First-principles data

According to PBE, Nb3Co2Ni4Ga3 (P-3m1) (no spin) has a formation energy of -0.31 eV per atom.
According to r2SCAN, RaSrHf2O6 (P42/mcm) has a formation energy of -3.59 eV per atom.
At the r2SCAN level, LaRh3B2 (P6/mmm) (no spin) shows a formation energy of -0.72 eV per atom.
According to r2SCAN, Gd2Hf4O11 (C222) has a formation energy of -3.70 eV per atom.
At the HSE06+D3 level, the mercury indium gallium selenide HgInGaSe4 (I-4) shows a formation energy of -0.58 eV per atom.
At the r2SCAN level, H2B4O7 (P2_1) shows a formation energy of -2.16 eV per atom. As measured, H2B4O7 (phase not stated) has a formation enthalpy of -676.5 kcal/mol (298 K).
According to r2SCAN, the manganese thorium oxide Mn7ThO12 (Pm) has a formation energy of -2.30 eV per atom.
At the r2SCAN level, Cu4Na4Se3S (P-6m2) shows a formation energy of -0.74 eV per atom.
At the PBE level, the potassium chromium selenide K2CrSe2 (Immm) shows a formation energy of -0.82 eV per atom.
According to r²SCAN+rVV10, the calcium magnesium copper arsenide Ca2MgCu3As3 (P6_3/mmc) has a formation energy of -0.77 eV per atom.
According to HSE06+D3, Hf2PTe2 (R-3m) has a formation energy of -1.23 eV per atom.
At the r2SCAN level, Nb2Be2Zn intermetallic (P4/mbm) shows a formation energy of -0.16 eV per atom.
At the r2SCAN level, Pd3O4 (Pm-3n) shows a formation energy of -0.45 eV per atom.
According to r2SCAN, thallium(I) orthovanadate (R3m) has a formation energy of -1.69 eV per atom.
According to r²SCAN+U, Sr2CoFeO6 (P42/mnm) has a formation energy of -2.06 eV per atom.
According to r2SCAN, Li2PrZn4 intermetallic (I4/mmm) has a formation energy of -0.29 eV per atom.
At the r2SCAN level, Ni3Zn (I4/mmm) shows a formation energy of -0.11 eV per atom.
At the r2SCAN level, PbTa2O6 (R-3m) shows a formation energy of -2.77 eV per atom.
At the r2SCAN level, Au4In3Pb3 intermetallic (P3m1) shows a formation energy of -0.19 eV per atom.
According to HSEsol, the potassium sodium sulfide KNaS (Pnma) has a formation energy of -1.19 eV per atom.
According to PBE, Nd5Tl3 (I4/mcm) has a formation energy of -0.32 eV per atom.
According to r²SCAN+rVV10, Cs2Ge2O3 (I2_13) has a formation energy of -1.62 eV per atom.
According to PBE, Ac4Pd5Bi intermetallic (R-3m) has a formation energy of -0.70 eV per atom.
At the r²SCAN+rVV10 level, the manganese chromium fluoride MnCrF4 (I4/mcm) shows a formation energy of -2.81 eV per atom.